First-principles data

| Formula | System | Functional | Remark | Result |
|---|---|---|---|---|
| the reaction CCHCHCHCHC* → CCHCHCHCC* + H* on Pt(111) | - | optB88-vdW//rev-vdW-DF2 | not checked against measurements | reaction energy at infinite separation of the adsorbed species 0.48 eV |
| elementary step AlH(CH$_{3}$)$_{2}$* + * → AlH(CH$_{3}$)* + CH$_{3}$* on Al-terminated Ni$_{2}$Al$_{3}$(10$\bar{1}$1) | - | rev-vdW-DF2 | this method puts whole depositions too far uphill | reaction energy at infinite separation of the adsorbed species -0.46 eV |
| reaction TaH2(NH3)Cp2* → TaH2(NH2)Cp2* + H* on N-terminated ε-TaN(10-11) | - | rev-vdW-DF2 | this method puts whole depositions too far uphill; an adsorbate's ring lies on the surface, and has nearly left its metal | reaction energy at infinite separation of the adsorbed species -1.38 eV |
| amorphous Sc$_{2}$O$_{3}$ network | reaction Sc-O + HF → Sc-F + H-O of one molecule with one Sc-O bond, one Sc–O bond (2.06 Å, chosen for a low saddle-point energy), Sc under attack 6-fold coordinated by O, leaving O 4-fold by Sc at 98°, 103° and 145° to the bond | PBE0-D3(BJ) on r2SCAN+rVV10 geometries | the same calculation in r2SCAN+rVV10 missed its lab check on reaction energies; a learned potential made the glass; other bonds change too; the search is unsure in glasses with a metal; the molecule falls apart with no barrier; the attacked bond doesn't fully break | overall reaction energy from the free gas molecule and guest-free glass to the product (negative if downhill) -1.70 eV |
| reaction Al(N(CH3)2)(Cp)* → Al(Cp)* + N(CH3)2* on Al-terminated D023-ZrAl3(110) | - | r2SCAN+rVV10//rev-vdW-DF2 | this method puts whole depositions too far uphill | reaction energy at infinite separation of the adsorbed species -0.18 eV |
| hydroxylated β-Ga$_{2}$O$_{3}$(010) surface (5.8 terminal OH nm⁻², 5.8 bridging OH nm⁻²) | reaction O-H* + O-GaCl2* → (O)2GaCl* + HCl (later ligand exchange; following O-H* + GaCl3 → O-GaCl2* + HCl; the grafted Ga is bonded to one O and two OH of the surface), 1.37 nm² surface cell | ωB97M-V//r2SCAN+rVV10 | not checked against measurements | ΔE$_{rxn}$ (separated products) 1.76 eV; overall reaction energy to separated products, best site found 1.56 eV; ΔE$_{r}$ to the adsorbed product state, prior to desorption 1.43 eV; energy of desorption of the gaseous product 0.33 eV |
| the reaction N(CH3)2* → CH3NCH2* + H* on Mo/Si-terminated tetragonal MoSi2(110) | - | optB88-vdW//rev-vdW-DF2 | not checked against measurements | reaction energy at infinite separation of the adsorbed species -0.27 eV |
| reaction HfCpNCl* → HfCpN* + Cl* on Hf/N-terminated HfN(100) | - | optB88-vdW//rev-vdW-DF2 | this method puts whole depositions too far uphill | reaction energy at infinite separation of the adsorbed species 0.31 eV |
| hydroxylated α-Al$_{2}$O$_{3}$ (0001) with a bridging OH density of 15.3 nm⁻² | reaction O-H* + (O)2SiH2* → (O)3SiH* + H2 (later ligand exchange; following O-H* + SiH2Cl2 → O-SiH2Cl* + HCl and then O-H* + O-SiH2Cl* → (O)2SiH2* + HCl; the grafted Si is bonded to two O of the surface), 1.37 nm² supercell | r2SCAN+rVV10 | not checked against measurements | reaction energy to the separated products -0.22 eV; surface reaction energy before desorption of the gaseous product -0.29 eV; volatile by-product desorption energy 0.07 eV |
| dissociation of adsorbed SiBr$_{2}$CH$_{3}$ to adsorbed CH$_{3}$ and SiBr$_{2}$ on Si-terminated HfSi(210) (lattice constants b < c < a) | - | rev-vdW-DF2 | not checked against measurements | reaction energy at infinite separation of the adsorbed species 0.76 eV |
| reaction Cu(acac)* → Cu(CH3C(O)CHC(CH2)O)* + H* on Al/Cu-terminated θ-CuAl2(101) | acac: acetylacetonate | RPBE//rev-vdW-DF2 | this method puts whole depositions too far uphill | reaction energy at infinite separation of the adsorbed species 0.61 eV |
| CH$_{3}$OH* → CH$_{3}$* + OH* on Ir(100) | - | optB88-vdW//rev-vdW-DF2 | not checked against measurements | reaction energy at infinite separation of the adsorbed species -0.61 eV |
| CH$_{2}$C(N)NC* → CH$_{2}$CN* + CN* on Al/Ru-terminated RuAl(110) | - | optB88-vdW//rev-vdW-DF2 | not checked against measurements | reaction energy at infinite separation of the adsorbed species -0.01 eV |
| amorphous Si2N2O with 1.7 NH2, 3.4 OH and 3.4 NH per nm² | etch step (*N)(*O)2SiF + HF(g) → (*N)(*O)SiF2 + *OH (HF breaking the Si-O back bond, with a neighbouring group of the surface as the proton's relay), at the Si that starts bonded to F at 1.59, O at 1.62, O at 1.62 and N at 1.70 Å, whose 1.62 Å bond breaks, 1.18 nm² cell | rev-vdW-DF2//r2SCAN+rVV10 | not checked against measurements; its edge-sharing tetrahedra may be unusually reactive; one patch of a glass that a learned potential made; one site of one small amorphous model; the surface is metastable, as it has a lower form | energy of the product state with respect to the non-interacting reactants -0.34 eV |
| dissociation of adsorbed CH$_{3}$CH$_{2}$OH into adsorbed CH$_{3}$CHOH and H on Cl-precovered Mo(110) (8.9 Cl atoms per nm²) | surface cell area 1.12 nm² | optB88-vdW//rev-vdW-DF2 | not checked against measurements; the layer rearranges into a higher form than its reference, and a lower one may exist; an adsorbed state may be short-lived | reaction energy at infinite separation of the adsorbed species 1.41 eV |
| dissociation of adsorbed Al(CH$_{3}$CH(CH$_{2}$)CH$_{3}$)2(Cp) into Al(CH$_{3}$CH(CH$_{2}$)CH$_{3}$)(Cp) and CH$_{3}$CH(CH$_{2}$)CH$_{3}$, both adsorbed, on Al-terminated NiAl(100) | - | r2SCAN+rVV10//rev-vdW-DF2 | this method puts whole depositions too far uphill; a bond is so stretched that an adsorbate may be little more than its pieces; an adsorbate's ring lies on the surface, and has nearly left its metal | reaction energy at infinite separation of the adsorbed species -0.44 eV |